Calculated properties

CCSD(T)//ωB97X-D3(BJ) predicts that the exchange reaction NbBr5(g) + AlH(CH3)2(g) → NbHBr4(g) + Al(CH3)2Br(g) (remark: not checked against measurements) has a H(products) − H(reactants) at 298 K of -75.3 kJ/mol.
PW6B95-D3(BJ)//ωB97X-D3(BJ) gives the gas-phase silylation Ru(MeCp)2 + SiH4 → Ru(MeCp)(SiH3) + MeCpH (MeCpH: 1-methylcyclopentadiene) (remark: not checked against measurements) a H(products) − H(reactants) at 298 K of 297.9 kJ/mol.
CCSD(T)//ωB97X-D3(BJ) predicts that the gas-phase reaction WCl6 + N2H4 → W(NH2NH)Cl5 + HCl (remark: the same calculation in ωB97M-V missed its lab check on transition metals' reaction enthalpies) has a H(products) − H(reactants) at 298 K of -69.7 kJ/mol.
r²SCAN-D4//PBE0-D3(BJ) predicts that the gas-phase reaction CH2CCHC(CH2)OH → CH2CCHC(CH2)O + H (remark: not checked against measurements) has a 298 K enthalpy of reaction of 330.8 kJ/mol.
PBE0-D3(BJ) predicts that the gas-phase reaction Ru(acac)3 + NH3 → Ru(NH2)(acac)2 + Hacac (acac: acetylacetonato) (remark: not checked against measurements) has a molar enthalpy of reaction, Δ_rH_m, at 298 K of 121.2 kJ/mol and an entropy of reaction at 298 K and 1 bar of 59 J/(mol K).
PW6B95-D3(BJ)//ωB97X-D3(BJ) gives the vapor-phase reaction of the amidinate Ir(Me-amd)(CO)2 with HCl yielding IrH(Me-amd)Cl(CO)2 (Me-amd: N,N'-dimethylacetamidinate) (remark: the same calculation in ωB97M-V missed its lab check on transition metals' reaction enthalpies; the path may end in a higher isomer of the product) a H(products) − H(reactants) at 298 K of -64.5 kJ/mol.
optB88-vdW//PBE0-D3(BJ) predicts that the gas-phase reaction SiH3N(C(CH3)(NCH(CH3)2))(CH(CH3)2) → SiH3N(C(CH3)(NCHCH3))(CH(CH3)2) + CH3 (remark: not checked against measurements) has a 298 K enthalpy of reaction of 289.5 kJ/mol.
PBE0-D3(BJ) predicts that the gas-phase reaction cyclo[CH2CH2CH2CH2CH2CH2CHCH] → cyclo[CH2CH2CH2CH2CH2CHCHCH] + H (remark: not checked against measurements) has a 298 K enthalpy of reaction of 329.1 kJ/mol and an entropy of reaction at 298 K and 1 bar of 116 J/(mol K).
r²SCAN-D4//ωB97X-D3(BJ) gives the exchange reaction TiF4(g) + BH3(g) → TiHF3(g) + BH2F(g) (remark: not checked against measurements) a H(products) − H(reactants) at 298 K of 59.6 kJ/mol.
PW6B95-D3(BJ)//ωB97X-D3(BJ) predicts that the gas-phase reaction Ru(C2H5)Cp(CO)2 + Si(OH)(OSiH3)3 → RuCp(OH)(CO)2 + Si(OSiH3)3(CH2CH3) (second reactant: a molecular model of a lone silanol; surface modeled: silica) (remark: not checked against measurements) has a H(products) − H(reactants) at 298 K of 127.8 kJ/mol.
r²SCAN-D4//PBE0-D3(BJ) predicts that the gas-phase reaction Pt(MeCp)Me3 + SiH4 → Pt(MeCp)HMe2 + SiH3Me (remark: not checked against measurements) has a molar enthalpy of reaction, Δ_rH_m, at 298 K of -54.8 kJ/mol.
ωB97M(2)//PBE0-D3(BJ) predicts that the gas-phase reaction Hf(nPr)(NMe2)3 → HfH(NMe2)3 + propene (remark: not checked against measurements) has a molar enthalpy of reaction, Δ_rH_m, at 298 K of 109.4 kJ/mol.
ωB97M-V//ωB97X-D3(BJ) predicts that the gas-phase reaction MoF6 + C6H5OH → Mo(OC6H5)F5 + HF (second reactant: a molecular model of a phenolic hydroxyl; surface modeled: an oxidised carbon mask, or a resist) (remark: not checked against measurements) has a H(products) − H(reactants) at 298 K of -17.1 kJ/mol, a ΔG of reaction at 100 °C and 1 bar of -10.5 kJ/mol, a ΔG of reaction at 200 °C and 1 bar of -8.0 kJ/mol, a ΔG of reaction at 300 °C and 1 bar of -5.5 kJ/mol and a ΔG of reaction at 400 °C and 1 bar of -3.0 kJ/mol.
ωB97M-V//ωB97X-D3(BJ) predicts that the gas-phase protolysis ZnCl2 + HCOOH → Zn(HCOO)Cl + HCl has a H(products) − H(reactants) at 298 K of 26.8 kJ/mol, a ΔG of reaction at 100 °C and 1 bar of 30.3 kJ/mol, a ΔG of reaction at 200 °C and 1 bar of 31.2 kJ/mol, a ΔG of reaction at 300 °C and 1 bar of 32.0 kJ/mol and a ΔG of reaction at 400 °C and 1 bar of 32.8 kJ/mol.
r²SCAN-D4//PBE0-D3(BJ) gives the gas-phase reaction BiH3 → BiH + H2 (remark: not checked against measurements; spin-orbit coupling is treated only roughly) a molar enthalpy of reaction, Δ_rH_m, at 298 K of 13.6 kJ/mol.
r²SCAN+rVV10//PBE0-D3(BJ) predicts that the gas-phase reaction MoF3 → MoF2 + F has a 298 K enthalpy of reaction of 534.6 kJ/mol.
PBE0-D3(BJ) predicts that the gas-phase reaction CH3C(CH2)NC(CH3)NCCH2 → CH3C(NH)NCCH2 + CH2CCH2 (remark: not checked against measurements) has a 298 K enthalpy of reaction of 149.6 kJ/mol and an entropy of reaction at 298 K and 1 bar of 164 J/(mol K).
ωB97M(2)//PBE0-D3(BJ) predicts that the gas-phase reaction Al(C2H5)2I → Al(C2H5)I + C2H5 (remark: not checked against measurements) has a 298 K enthalpy of reaction of 322.5 kJ/mol.
CCSD(T)//ωB97X-D3(BJ) predicts that the gas-phase ligand exchange In(CH3)3 + Si2H6 → InH(CH3)2 + CH3SiH2SiH3 (remark: not checked against measurements) has a H(products) − H(reactants) at 298 K of -13.3 kJ/mol.
r²SCAN-D4//ωB97X-D3(BJ) predicts that the gas-phase reaction RuO4 + SiH3OH → RuO3(OSiH3)(OH) (second reactant: a molecular model of a lone silanol, in its smallest model; surface modeled: silica) (remark: not checked against measurements; a species has a lower, rearranged form) has a H(products) − H(reactants) at 298 K of 73.6 kJ/mol.
PBE0-D3(BJ)//ωB97X-D3(BJ) predicts that the gas-phase reaction Ti(N(CH3)2)4 + cyclo[CH2SiH2CH2SiH2] → Ti(CH2SiH2CH2SiH2N(CH3)2)(N(CH3)2)3 (second reactant: a molecular model of a carbosilane ring of two Si; surface modeled: a low-k organosilicate) (remark: not checked against measurements) has a H(products) − H(reactants) at 298 K of -61.2 kJ/mol.
ωB97M-V//PBE0-D3(BJ) predicts that the gas-phase reaction RhI3 + SiH4 → RhHI2 + SiH3I (remark: not checked against measurements; a ground state's spin is unsure) has a molar enthalpy of reaction, Δ_rH_m, at 298 K of -22.3 kJ/mol, a Gibbs energy change on reaction at 298 K and 1 bar of -31 kJ/mol, a Gibbs energy change on reaction at 500 K and 1 bar of -39 kJ/mol and a Gibbs energy change on reaction at 700 K and 1 bar of -48 kJ/mol.
ωB97M-V//PBE0-D3(BJ) gives the gas-phase reaction SiH2Br2 + H2O → SiHBr2(OH) + H2 a molar enthalpy of reaction, Δ_rH_m, at 298 K of -95.5 kJ/mol, a Gibbs energy change on reaction at 298 K and 1 bar of -88 kJ/mol, a Gibbs energy change on reaction at 500 K and 1 bar of -84 kJ/mol and a Gibbs energy change on reaction at 700 K and 1 bar of -81 kJ/mol.
PBE0-D3(BJ) predicts that the gas-phase reaction TiEt4 + H2O → TiEt3(OH) + C2H6 (remark: not checked against measurements) has a molar enthalpy of reaction, Δ_rH_m, at 298 K of -176.9 kJ/mol and an entropy of reaction at 298 K and 1 bar of -3 J/(mol K).
ωB97M-V//PBE0-D3(BJ) predicts that the gas-phase reaction Al(hfac)Cl2 → Al(CF3C(O)CHCO)Cl2 + CF3 (hfac: hexafluoroacetylacetonate) (remark: not checked against measurements) has a 298 K enthalpy of reaction of 399.9 kJ/mol.
r²SCAN-D4//PBE0-D3(BJ) gives the gas-phase reaction Ti(nPr)(NMe2)3 → TiH(NMe2)3 + propene (remark: not checked against measurements) a molar enthalpy of reaction, Δ_rH_m, at 298 K of 113.8 kJ/mol.
PBE0-D3(BJ)//ωB97X-D3(BJ) predicts that the formation of GeCl3 and HCl from GeCl4 and a free H atom via gas-phase abstraction has a H(products) − H(reactants) at 298 K of -47.4 kJ/mol.
r²SCAN+rVV10//PBE0-D3(BJ) predicts that the gas-phase reaction AlFI2 → AlI2 + F (remark: not checked against measurements) has a 298 K enthalpy of reaction of 616.9 kJ/mol.
r²SCAN-D4//PBE0-D3(BJ) gives the gas-phase reaction Ta(CH3)3Cl2 → Ta(CH3)Cl2 + C2H6 (remark: not checked against measurements; a ground state's spin is unsure) a 298 K enthalpy of reaction of 173.8 kJ/mol.
PBE0-D3(BJ) gives the gas-phase reaction AlH2(OSiMe3) → AlH + SiMe3(OH) (remark: not checked against measurements) a molar enthalpy of reaction, Δ_rH_m, at 298 K of 271.7 kJ/mol and an entropy of reaction at 298 K and 1 bar of 123 J/(mol K).
CCSD(T)//ωB97X-D3(BJ) predicts that the silyl-transfer reaction GaF3 + Si2H6 → Ga(SiH3)F2 + SiH3F in the gas phase (remark: not checked against measurements) has a H(products) − H(reactants) at 298 K of -95.6 kJ/mol.
RPBE//PBE0-D3(BJ) gives the gas-phase reaction W((CH3)3CN)2(N(CH3)2)2 → W((CH3)3CN)2(N(CH3)2) + N(CH3)2 (remark: not checked against measurements) a 298 K enthalpy of reaction of 291.1 kJ/mol.